DFT results

With rVV10, we obtain for C6H5N3OS (P2_1) a lowest optical phonon at the zone centre (negative if imaginary) of 46.88 cm⁻¹.
Calculations on Ta3WSi2C6 (P3m1) with MACE-MPA-0 (machine-learned potential) yield a lowest optical phonon at the zone centre (negative if imaginary) of 35.28 cm⁻¹.
With PET-OMat-S (machine-learned potential), we obtain for Ca2HSb (P4/nmm) a lowest optical phonon at the zone centre (negative if imaginary) of 67.55 cm⁻¹.
With PBEsol, we obtain for LaPt3Ge (P4mm) a lowest optical phonon at the zone centre (negative if imaginary) of 58.86 cm⁻¹.
Calculations on InMoSe3W2 (P2_1/m) with SevenNet-0 (machine-learned potential) yield a lowest optical phonon at the zone centre (negative if imaginary) of 22.97 cm⁻¹.
Calculations on Fe5Co6Ga (Cmmm) with MACE-MPA-0 (machine-learned potential) yield a lowest optical phonon at the zone centre (negative if imaginary) of 123.1 cm⁻¹.
Calculations on CuF6Sn (P-31c) with SevenNet-l3i5 (machine-learned potential) yield a lowest optical phonon at the zone centre (negative if imaginary) of -47.75 cm⁻¹.
With PBEsol, we obtain for Au3Ge (Imm2) a lowest optical phonon at the zone centre (negative if imaginary) of 50.30 cm⁻¹.
Calculations on Al4HfSc (F-43m) with PBEsol yield a lowest optical phonon at the zone centre (negative if imaginary) of 145.4 cm⁻¹, a reflectance at 589 nm of 64.40 %, a refractive index at 589 nm of 3.850, an extinction coefficient at 589 nm of 4.442, a refractive index at 193 nm of 0.875 and an extinction coefficient at 193 nm of 2.949.
With MACE-MPA-0 (machine-learned potential), we obtain for AuLaPb (P6_3mc) (+1.5% shear, axes [1-100] and [0001]) a lowest optical phonon at the zone centre (negative if imaginary) of 47.85 cm⁻¹.
Calculations on AgMnF3 (Pm-3m) with PET-OMat-S (machine-learned potential) yield a lowest optical phonon at the zone centre (negative if imaginary) of -48.96 cm⁻¹.
Calculations on Cu2Se3 (Immm) with MACE-MPA-0 (machine-learned potential) yield a lowest optical phonon at the zone centre (negative if imaginary) of 32.12 cm⁻¹.
With PET-OMAD-S (machine-learned potential), we obtain for Au2BaMg2 (I4/mmm) a lowest optical phonon at the zone centre (negative if imaginary) of 67.90 cm⁻¹.
Calculations on FeNiPd (Ama2) with PET-OMat-S (machine-learned potential) yield a lowest optical phonon at the zone centre (negative if imaginary) of 85.45 cm⁻¹.
With PET-OMAD-S (machine-learned potential), we obtain for Ge3Si6Sn (I-4m2) a lowest optical phonon at the zone centre (negative if imaginary) of 57.97 cm⁻¹.
With MACE-MPA-0 (machine-learned potential), we obtain for Zr2AgAuCd4 (Amm2) a lowest optical phonon at the zone centre (negative if imaginary) of 18.14 cm⁻¹.
Calculations on Cu2Se2TeZr (Imm2) with PET-MAD-S 1.6 (machine-learned potential) yield a lowest optical phonon at the zone centre (negative if imaginary) of 14.42 cm⁻¹.
Calculations on Hf3S5Te (P31m) with PET-OMAD-S+D3(BJ) (machine-learned potential) yield a lowest optical phonon at the zone centre (negative if imaginary) of 65.41 cm⁻¹.
Calculations on GeSiO3 (P2/c) with SevenNet-0 (machine-learned potential) yield a lowest optical phonon at the zone centre (negative if imaginary) of 35.33 cm⁻¹.
Calculations on AgAuHf2 (Pmma) with PET-OMAD-S (machine-learned potential) yield a lowest optical phonon at the zone centre (negative if imaginary) of 56.26 cm⁻¹.
With PBEsol, we obtain for Al4As3GaP2 (R3m) a lowest optical phonon at the zone centre (negative if imaginary) of 48.96 cm⁻¹.
With PET-OMat-S+D3(BJ) (machine-learned potential), we obtain for C13H10N4S5 (C2) (under an applied pressure of 1 GPa) a lowest optical phonon at the zone centre (negative if imaginary) of 22.59 cm⁻¹.
Calculations on B1 yttrium nitride (biaxially strained by +0.8% in the (110) plane) with MACE-MPA-0+D3(BJ) (machine-learned potential) yield a lowest optical phonon at the zone centre (negative if imaginary) of 195.2 cm⁻¹.
With SevenNet-0+D3(BJ) (machine-learned potential), we obtain for F4La2S2Sr (I4/mmm) a lowest optical phonon at the zone centre (negative if imaginary) of 66.12 cm⁻¹.